chalcopyrite copper gallium selenide, Se$_\text{Ga}$, at the allowed chemical potentials that minimize its formation energy | r²SCAN with HSE06 band edges | defect formation energy with E$_{F}$ halfway between the VBM and CBM: 1.59 eV
ZnSiAsP in I2$_{1}$2$_{1}$2$_{1}$, P$_\text{As}$, at the allowed chemical potentials that minimize its formation energy | r²SCAN with HSE06 band edges | formation energy E$_{f}$ of the defect with charge 0 for a Fermi level at the top of the valence band: -0.05 eV
LiRuF$_{6}$(10-14) surface in R-3, F-terminated, with F beneath, from the bulk band edges | HSE | VBM depth below vacuum: 10.59 eV
magnesium germanium nitride (MgGeN$_{2}$) in I-42d, V$_\text{Mg}$, Δμ from equilibrium with the host's decomposition products | r²SCAN with HSE06 band edges (remark: further charges may be stable) | formation energy E$_{f}$ of the defect with charge -2 for a Fermi level at the top of the valence band: 9.45 eV
TiRh4Zn2Al in P4/mmm, (001) surface, ending in half a plane of ZnAl over 2 Rh | r²SCAN | average surface stress (f$_{xx}$ + f$_{yy}$)/2 (positive in tension): 2.3 N/m
hafnium orthosilicate (HfSiO$_{4}$) in I4$_{1}$/amd, N$_\text{O}$ | HSE (remark: N_O(+5) may not be converged; the host may rearrange around N_O(+5); shallow levels aren't counted) | maximum stable charge: 5 e
BaP$_{8}$ in P-1, Si$_\text{P}$, Wyckoff 2i, at 0.1 0.73 0.96 in direct coordinates | DD-RSH-CAM | (+/0) thermodynamic transition level above the valence band edge: 0.46 eV | (+/0) thermodynamic transition level below the conduction band edge: 1.00 eV | (0/−) thermodynamic transition level above the valence band edge: 0.48 eV | (0/−) thermodynamic transition level below the conduction band edge: 0.98 eV
monoclinic gallia, V$_\text{O}$–C$_\text{O}$ complex | r²SCAN (remark: the host may rearrange around C_O–v_O(+4)) | metastable (5+/4+) thermodynamic transition level above the valence band edge: 0.35 eV | metastable (4+/3+) thermodynamic transition level above the valence band edge: 1.35 eV
calcium thiocyanate (Ca(SCN)$_{2}$) in C2/c, H$_\text{i}$ | r²SCAN with HSE06 band edges | E$_{ZPL}$ (electron capture, initial charge 0): 2.15 eV | lattice relaxation energy for electron capture by the 0 charge state: 0.75 eV | mean phonon energy of the q → q − 1 electron-capture transition with q = 0: 89 meV | lower limit of the Huang-Rhys parameter for electron capture at q = 0: 8.4 | classical electron capture barrier for charge state 0: 0.66 eV | emission maximum assuming radiative electron capture by a center of charge 0: 1.40 eV
ditantalum nitride (Ta$_{2}$N) in P-31m, single bismuth impurity atom | r²SCAN (remark: it replaces Ta) | E$_{sol}$ at the solubility limit: 5.23 eV | ΔV on adding the solute: 9.0 Å³ per solute atom
SrCaTe$_{2}$(10-14) surface in R-3m, SrCaTe$_{2}$-terminated, with SrCaTe$_{2}$ beneath | r²SCAN+rVV10 | specific surface energy: 0.44 J/m^2
SrAs$_{2}$O$_{6}$ in P-31m, V$_\text{Sr}$, at the allowed chemical potentials that minimize its formation energy | r²SCAN with HSE06 band edges (remark: further charges may be stable) | formation energy E$_{f}$ of the defect with charge -2 for a Fermi level at the top of the valence band: 7.70 eV
hexagonal potassium bismuthide in P6$_{3}$/mmc, V$_\text{Bi}^{×}$, Bi-rich chemical potentials | r²SCAN+rVV10 | defect formation enthalpy ΔH$_{f}$: 1.99 eV
Sr3WO6 in P21/c, (010) surface, ending in O over O and SrO, from the bulk band edges | HSE | electron affinity (EA): 2.24 eV
anatase titania, diffusion of Ti-site Sr via Ti vacancies, net charge -6 | HSE (remark: The guest and the vacancy have formal charges of one sign, so they may repel, and be kept together only by the definition) | migration barrier height along [1 0 0]: 2.28 eV
Er$_{2}$Mn$_{2}$O$_{7}$(2 1 1) surface in Fd-3m, terminated by half a plane of ErMn, with 2 O beneath | r²SCAN+U (remark: 4f levels left out) | calculated surface bandgap E$_{g}$: 0.87 eV